trigonal InGaAlP3 [P3m1] by WC (remark: doubtful: it includes the strain energy of another functional's geometry) => formation enthalpy -0.37 eV atom⁻¹
tetragonal LiCu2SbSe4 [I-42m] by PBEsol => formation enthalpy -0.34 eV atom⁻¹
rhombohedral Ca2PbBiO6 [R3] by PBEsol => formation enthalpy -1.89 eV atom⁻¹
orthorhombic Ag2SnSiTe4 [Ama2] by PET-MAD-S 1.6 (machine-learned potential) => formation enthalpy -0.03 eV atom⁻¹
rhombohedral BiInS3 [R3m] by SCAN+rVV10 => formation enthalpy -0.54 eV atom⁻¹
monoclinic LuBiSi2O7 [C2] by rVV10 (remark: doubtful: it includes the strain energy of another functional's geometry) => formation enthalpy -2.81 eV atom⁻¹
Ga4Al4Sb5As3 [P3m1] by LDA (remark: doubtful: it includes the strain energy of another functional's geometry) => formation enthalpy -0.21 eV atom⁻¹
rhombohedral Be4ZnTe5 [R-3m] by PET-OMat-S (machine-learned potential) => formation enthalpy 0.06 eV atom⁻¹
HfSiCSn [Pmm2] by LDA (remark: doubtful: it includes the strain energy of another functional's geometry) => formation enthalpy 0.58 eV atom⁻¹
cubic ZrCuF6 [Fm-3m] by LAK (remark: doubtful: it includes the strain energy of another functional's geometry) => formation enthalpy -3.29 eV atom⁻¹
rhombohedral PbHg4SSe4 [R3m] by HSE06 (remark: doubtful: it includes the strain energy of another functional's geometry) => formation enthalpy -0.17 eV atom⁻¹
tetragonal SrCu2Se4 [I41/a] by LAK (remark: doubtful: it includes the strain energy of another functional's geometry) => formation enthalpy -0.68 eV atom⁻¹